First-principles data

Formula	System	Method	Remark	Result
amorphous oxide with a metal composition of In:Ga:Zn = 1:4:1	Ga atom (bonded to 5 O; 3.53 Å from the defect) at an O vacancy holding one H (charge -1; as H on metal; the missing O was bonded to 3 Ga and 1 Zn; nearest metals Ga at 1.5 Å, Ga at 1.8 Å, Zn at 2.2 Å, Ga at 2.4 Å and Zn at 3.4 Å)	HSE06 on r2SCAN geometries	such values missed their lab check; a learned potential made the glass; it may ionize in a larger cell; metals trap two of the electrons, and in HSE06 such forms are almost never as stable as charge +1	⁷¹Ga quadrupole coupling C_Q (eQV_zz/h) 13.2 MHz
amorphous oxide of Ga and Zn in the atomic ratio 5:1	Ga atom (bonded to 4 O; 3.54 Å from the defect) at an O vacancy with one H 2.1 Å away (charge -1; as H on metal; the missing O was bonded to 3 Ga; the metals nearest to the vacant site are Ga at 1.5 Å, Ga at 1.7 Å, Ga at 2.5 Å, Ga at 3.5 Å and Zn at 3.5 Å)	r2SCAN	such values missed their lab check; a learned potential made the glass; metals trap two of the electrons	⁷¹Ga quadrupole coupling C_Q (eQV_zz/h) -13.0 MHz; η$_{Q}$ 0.55